r2SCAN gives orthorhombic NaO₆Pt₃ (Cmmm) a density of 10.12 g/cm³, an energy above competing phases of -21 meV/atom, a cohesive energy of 4.38 eV/atom and a states at Fermi level of 0.16 per eV per atom.
r2SCAN predicts that Mg3CdS4 (P-43m) has a density of 2.79 g/cm³, an energy above competing phases of 24 meV/atom and a cohesive energy of 3.69 eV/atom.
r2SCAN+rVV10 gives rhombohedral Bi₂Se₆Sn₃ (R3̄m) a density of 6.74 g/cm³, an energy above competing phases of 21 meV/atom and a cohesive energy of 3.30 eV/atom. Measurements on Bi2Se6Sn3 (orthorhombic) find a density of 6.883 g/cm³ (calculated from X-ray cell).
r2SCAN predicts that tetragonal AlMnPt₂ (I4/mmm) has a density of 13.51 g/cm³, an energy above competing phases of 28 meV/atom, a cohesive energy of 5.45 eV/atom and a states at Fermi level of 0.26 per eV per atom.
r2SCAN gives CaMnFeGe2 (I-4m2) a density of 5.47 g/cm³, an energy above competing phases of 54 meV/atom, a cohesive energy of 3.93 eV/atom and a states at Fermi level of 0.24 per eV per atom.
r2SCAN predicts that pre-perovskite lead titanium oxide has a density of 6.84 g/cm³, an energy above competing phases of 5 meV/atom and a cohesive energy of 5.74 eV/atom. Experimentally, PbTiO3 (P4mm) has a density of 7.9 g/cm³ (single crystal).
r2SCAN+rVV10 predicts that AuInTe2 (I-42m) has a density of 7.06 g/cm³, an energy above competing phases of 8 meV/atom and a cohesive energy of 3.14 eV/atom.
r2SCAN predicts that orthorhombic IrMoNi₂ (Pnma) has a density of 13.36 g/cm³, an energy above competing phases of -5 meV/atom, a cohesive energy of 5.69 eV/atom and a states at Fermi level of 0.69 per eV per atom.
r2SCAN+rVV10 predicts that rhombohedral ordered MgSe₀.₅S₀.₅ (R3̄m) has a density of 3.51 g/cm³, an energy above competing phases of 13 meV/atom and a cohesive energy of 3.93 eV/atom.
r2SCAN predicts that shandite-type Co₃InS₂Sn has a density of 7.32 g/cm³, an energy above competing phases of 34 meV/atom and a cohesive energy of 4.01 eV/atom.
r2SCAN predicts that HfSn11O24 (Pmmm) has a density of 7.10 g/cm³, an energy above competing phases of 9 meV/atom and a cohesive energy of 5.09 eV/atom.
r2SCAN gives tetragonal Be₂Hf₂Tl (P4/mbm) a density of 11.88 g/cm³, a cohesive energy of 4.65 eV/atom and a states at Fermi level of 0.288 per eV per atom.
HSEsol gives cubic Hf₃O₃₂Sr₂₄Tc (Pm3̄m) a density of 5.38 g/cm³ and an energy above competing phases of 26 meV/atom.
r2SCAN+rVV10 predicts that orthorhombic Pd₃Se₈Ta₂ (Pbam) has a density of 7.48 g/cm³, an energy above competing phases of -40 meV/atom and a cohesive energy of 4.67 eV/atom.
r2SCAN predicts that HoNi4In6 (I-42m) has a density of 8.68 g/cm³, an energy above competing phases of -2 meV/atom and a states at Fermi level of 0.28 per eV per atom.
r2SCAN+U gives rhombohedral CoNi₂O₂₄P₆Ti₃ (R3) a density of 3.43 g/cm³ and an energy above competing phases of 28 meV/atom.